DFT results

MACE-MPA-0 (machine-learned potential) predicts that GaBAsSb in R3m (+2.4% equibiaxial strain in (0001), other strain components zero) has an energy relative to the unstrained structure of 12.14 meV/atom and a mean biaxial stress (tension positive) of 3.636 GPa.
MACE-MPA-0+D3(BJ) (machine-learned potential) gives B2PSb in R3m (+1% biaxial strain in the (0001) plane) an energy relative to the unstrained structure of 1.903 meV/atom and a mean biaxial stress (tension positive) of 2.071 GPa.
EDIP (force field) predicts that 3C-carborundum (-1% [110] uniaxial strain) has an energy relative to the unstrained structure of 1.268 meV/atom and a uniaxial stress (tension positive) of -3.967 GPa.
DFT (r2SCAN) gives tetragonal germanium(IV) oxide (+0.5% (001) biaxial strain) an energy relative to the unstrained structure of 0.483 meV/atom and a mean biaxial stress (tension positive) of 2.090 GPa.
PET-MAD-S 1.6 (machine-learned potential) gives rock-salt barium monoselenide (+0.5% (001) biaxial strain) an energy relative to the unstrained structure of 0.587 meV/atom and a mean biaxial stress (tension positive) of 0.491 GPa.
DFT (PBE) gives InAl2NAs2 in I-4m2 (+1% biaxial strain in the (001) plane) an energy relative to the unstrained structure of 1.516 meV/atom and a mean biaxial stress (tension positive) of 1.225 GPa.
MS2 predicts that GaBAs2 in P-4m2 (-2% (001) biaxial strain) has an energy relative to the unstrained structure of 9.708 meV/atom and a mean biaxial stress (tension positive) of -4.330 GPa.
PBE+D3(BJ) gives InAlPAs in P3m1 (+0.75% biaxial strain in the (0001) plane) an energy relative to the unstrained structure of 1.256 meV/atom and a mean biaxial stress (tension positive) of 1.088 GPa.
PET-MAD-S 1.6 (machine-learned potential) predicts that rock-salt lead monoselenide in Fm-3m (-3% [001] uniaxial strain) has an energy relative to the unstrained structure of 10.38 meV/atom and a uniaxial stress (tension positive) of -3.933 GPa.
r2SCAN+D3(BJ) predicts that B2NP in Cm (+1.5% [010] uniaxial strain) has an energy relative to the unstrained structure of 3.579 meV/atom and a uniaxial stress (tension positive) of 8.340 GPa.
DFT (PBEsol) predicts that InGaN2 in R3m (+2.4% [0001] uniaxial strain) has an energy relative to the unstrained structure of 6.453 meV/atom and a uniaxial stress (tension positive) of 6.598 GPa.
WC gives dilithium cyanamide in I4/mmm (sheared by +5.4% between the [100] and [001] axes) an energy relative to the unstrained structure of 0.675 meV/atom and a shear stress of 0.340 GPa.
SevenNet-l3i5+D3(BJ) (machine-learned potential) predicts that zinc-blende indium monophosphide (+2.4% [111] uniaxial strain) has an energy relative to the unstrained structure of 4.785 meV/atom and a uniaxial stress (tension positive) of 2.499 GPa.
DFT (LDA) gives InAlSb2 in P-4m2 (-1.5% (001) biaxial strain) an energy relative to the unstrained structure of 3.328 meV/atom and a mean biaxial stress (tension positive) of -1.159 GPa.
r2SCAN+D3(BJ) gives Janus SnSSe (+3% (0001) biaxial strain) an energy relative to the unstrained structure of 18.27 meV/atom and a mean biaxial stress (tension positive) of 3.815 GPa.
Tersoff (force field) gives ZB gallium monoarsenide (-1.5% strain along [110], no Poisson relaxation) an energy relative to the unstrained structure of 2.048 meV/atom and a uniaxial stress (tension positive) of -1.968 GPa.
PET-OMat-S (machine-learned potential) predicts that cubic aluminium antimonide (+3% [001] uniaxial strain) has an energy relative to the unstrained structure of 4.578 meV/atom and a uniaxial stress (tension positive) of 1.633 GPa.
PET-OMAD-S (machine-learned potential) predicts that Ti in P6/mmm (+0.5% uniaxial strain along [1-100]) has an energy relative to the unstrained structure of 0.184 meV/atom and a uniaxial stress (tension positive) of 0.761 GPa.
PBEsol+SOC gives Al2AsSb in P-4m2 (-2% (001) biaxial strain) an energy relative to the unstrained structure of 6.288 meV/atom and a mean biaxial stress (tension positive) of -1.956 GPa.
PBE+D3 gives α-quartz silicon(IV) oxide in P3121 (+3% (0001) biaxial strain) an energy relative to the unstrained structure of 6.366 meV/atom and a mean biaxial stress (tension positive) of 2.648 GPa.
PET-OMat-S (machine-learned potential) predicts that rock-salt NbC in Fm-3m (-0.8% biaxial strain in the (001) plane) has an energy relative to the unstrained structure of 3.010 meV/atom and a mean biaxial stress (tension positive) of -5.431 GPa.
rev-vdW-DF2 gives B2AsSb in P-4m2 (+3% biaxial strain in the (100) plane) an energy relative to the unstrained structure of 24.29 meV/atom and a mean biaxial stress (tension positive) of 7.718 GPa.
MACE-MPA-0 (machine-learned potential) gives zinc-blende cadmium monosulfide in F-43m (+1.5% (110) biaxial strain) an energy relative to the unstrained structure of 2.906 meV/atom and a mean biaxial stress (tension positive) of 1.186 GPa.
DFT (r2SCAN) gives Li3Sb in Fm-3m (-1% uniaxial strain along [111]) an energy relative to the unstrained structure of 0.754 meV/atom and a uniaxial stress (tension positive) of -1.116 GPa.